{"compound": "ErOBr", "space_group": "P4/nmm", "method": "DFT (PBE)", "remark": "4f moments left out", "magnetic moment [μ_B/atom]": 0.00}
{"compound": "RuNiNaO4", "space_group": "Imma", "method": "r2SCAN+U", "magnetic moment [μ_B/atom]": 0.14}
{"compound": "BiSnSbO6", "space_group": "P6322", "method": "r2SCAN meta-GGA", "magnetic moment [μ_B/atom]": 0.00}
{"compound": "AgYO2", "space_group": "R-3m", "method": "r2SCAN meta-GGA", "magnetic moment [μ_B/atom]": 0.00}
{"compound": "CrNiLiF6", "space_group": "P4_2nm", "method": "DFT (PBE)", "magnetic moment [μ_B/atom]": 0.11}
{"compound": "Cd2PtSr", "space_group": "Cmcm", "method": "r2SCAN meta-GGA", "magnetic moment [μ_B/atom]": 0.00}
{"compound": "Be3SrO4", "space_group": "P-62c", "method": "r2SCAN meta-GGA", "magnetic moment [μ_B/atom]": 0.00}
{"compound": "MnTlO2", "space_group": "P-1", "method": "DFT (PBEsol)", "magnetic moment [μ_B/atom]": 0.00}
{"compound": "B11 AgZr", "space_group": "P4/nmm", "method": "r2SCAN meta-GGA", "magnetic moment [μ_B/atom]": 0.00}
{"compound": "Ni4Ta3Si4", "space_group": "Immm", "method": "DFT (PBE)", "magnetic moment [μ_B/atom]": 0.00}
{"compound": "Cr3LiTeO8", "space_group": "R3m", "method": "r2SCAN+U", "remark": "the magnetic order is undecided", "magnetic moment [μ_B/atom]": 0.23}
{"compound": "FeICl", "space_group": "I2_12_12_1", "method": "r2SCAN+U", "magnetic moment [μ_B/atom]": 0.00}
{"compound": "Mn3SrO4", "space_group": "P2_1/m", "method": "r2SCAN+U", "magnetic moment [μ_B/atom]": 0.00}
{"compound": "SnNi2Sb", "space_group": "P-6m2", "method": "r2SCAN meta-GGA", "magnetic moment [μ_B/atom]": 0.00}
{"compound": "Ta2PbO6", "space_group": "Amm2", "method": "r2SCAN meta-GGA", "magnetic moment [μ_B/atom]": 0.00}
{"compound": "Mn2Fe4AlS8", "space_group": "C2", "method": "r2SCAN meta-GGA", "remark": "the magnetic order is undecided", "magnetic moment [μ_B/atom]": 0.00}